tetragonal Ni2Co2Fe3Mn3 [P4mm, no. 99]; DFT (PBEsol) (remark: doubtful); formation energy 0.02 eV per atom
orthorhombic MoWNb2Se8 [Pmm2, no. 25]; SCAN (remark: doubtful: it includes the strain energy of another functional's geometry); formation energy -0.74 eV per atom
monoclinic Zn2CdHgTeSe3 [Pm, no. 6]; hybrid DFT (HSE06); formation energy -0.61 eV per atom
orthorhombic Cu2BeSiS4 [Aem2, no. 39]; DFT-LDA; formation energy -0.74 eV per atom
tetragonal scandium disilicide [I4_1/amd, no. 141]; r2SCAN-L (remark: doubtful: it includes the strain energy of another functional's geometry); formation energy -0.32 eV per atom
orthorhombic MoVTaZrS8 [Pmm2, no. 25]; TM (remark: doubtful: it includes the strain energy of another functional's geometry); formation energy -1.10 eV per atom
monoclinic TaLaCa2O6 [P2_1/c, no. 14]; WC (remark: doubtful: it includes the strain energy of another functional's geometry); formation energy -3.37 eV per atom
Y4RuNi3 [I4/mmm]; mBEEF (remark: doubtful: it includes the strain energy of another functional's geometry); formation energy -0.38 eV per atom
hexagonal Ni2Au3Ca [P6/mmm, no. 191]; vdW-DF-cx; formation energy -0.19 eV per atom
cubic Hg3PbS4 [P-43m, no. 215]; DFT (r2SCAN); formation energy -0.26 eV per atom
orthorhombic Rh5Lu2B4 [Fmmm, no. 69]; DFT (r2SCAN); formation energy -0.76 eV per atom
monoclinic Cd2Sn4S3Te3 [P2/m, no. 10]; DFT (PBEsol); formation energy -0.30 eV per atom
cubic PbSn3Ag2 [Pn-3m, no. 224]; PET-OMat-S (machine-learned potential); formation energy 0.05 eV per atom
rhombohedral PtTi [R-3m, no. 166]; DFT (r2SCAN); formation energy -0.61 eV per atom
wurtzstannite HgCu2GeS4; WC (remark: doubtful: it includes the strain energy of another functional's geometry); formation energy -0.40 eV per atom
tetragonal Sn4V [I-42m, no. 121]; DFT (PBEsol); formation energy -0.01 eV per atom
Nb8Ni3Pt [C2/m]; MACE-MPA-0 (machine-learned potential); formation energy -0.16 eV per atom
monoclinic Ga3Rh2Mg2 [C2/m, no. 12]; SevenNet-l3i5 (machine-learned potential) (remark: doubtful: it relaxed to a cell whose proportions differ from the given one's by over 8%); formation energy -0.57 eV per atom
Ba2GaTe4 [P21/m]; DFT (r2SCAN); formation energy -1.35 eV per atom
cubic Ga12Hf [Fm-3m, no. 225]; DFT (PBEsol); formation energy 0.35 eV per atom
cubic lutetium polonide [Fm-3m, no. 225]; DFT (PBEsol); formation energy -0.70 eV per atom
triclinic C6H12N2S4 [P-1, no. 2]; rVV10; formation energy -0.14 eV per atom
monoclinic C5H4N2Se2 [P2_1/m, no. 11]; PBEsol+D3(BJ) (remark: doubtful: it includes the strain energy of another functional's geometry); formation energy 0.14 eV per atom
monoclinic MnAuS2 [P2/c, no. 13]; DFT (PBEsol); formation energy -0.41 eV per atom
NbNiSi [Imm2]; RPA@r2SCAN; formation energy -0.62 eV per atom
tetragonal Al6NiIrCu4 [P4mm, no. 99]; DFT (PBEsol); formation energy -0.40 eV per atom
tetragonal Al2Ir2Fe2CrTi [P-4m2, no. 115]; DFT (PBEsol) (remark: not the ground state); formation energy -0.52 eV per atom
monoclinic Ga6Pt2Mo2Nb [Cm, no. 8]; PET-OMat-S (machine-learned potential); formation energy -0.19 eV per atom
monoclinic Au2ClF3 [C2, no. 5], C2 ordering, 38% unlike pairs; rVV10; formation energy -0.79 eV per atom
monoclinic Al4CuRu3 [P2/m, no. 10]; DFT (r2SCAN); formation energy -0.55 eV per atom
trigonal CuEu2H6 [P-3m1, no. 164]; MACE-MPA-0 (machine-learned potential); formation energy -0.45 eV per atom
orthorhombic Ni5Ti3 [Cmmm, no. 65]; DFT (r2SCAN) (remark: doubtful: it includes the strain energy of another functional's geometry); formation energy -0.35 eV per atom